TaW (Cmm2), (010) surface plane, 4.6 Å film
functional: EAM (force field)
surface energy: 2.24 J/m2

Al2Cu (P-3m1), (10-10) surface, 7.5 Å film
functional: PBE
surface energy: 1.00 J/m2

Sc2InN3 (P-3m1), (10-10) surface, 5.6 Å film
functional: rev-vdW-DF2
remark: doubtful: it includes the strain energy of another functional's geometry
surface energy: 2.95 J/m2

chalcopyrite As2BeSi (I-42d), (110) surface plane, 3.8 Å film
functional: r2SCAN
surface energy: 0.79 J/m2

tetragonal AgInSe2, (110) surface plane, 6.6 Å film
functional: PET-OMat-S (machine-learned potential)
surface energy: 0.26 J/m2

AgAs4Co (R-3m), (11-20) surface plane, 6.3 Å film
functional: MACE-MPA-0 (machine-learned potential)
surface energy: 0.38 J/m2

Co2Fe (I4/mmm), (001) surface plane, 21.3 Å film
functional: PET-OMat-S (machine-learned potential)
surface energy: 2.69 J/m2

BaCr2As2 (I4/mmm), (101) surface, 11.5 Å film
functional: PBEsol
remark: not the ground state
surface energy: 1.07 J/m2